Task: estimate the DFT (PBEsol) result for Ca2FeIr4Ge3 (P-4m2).
Answer: formation energy -0.52 eV/atom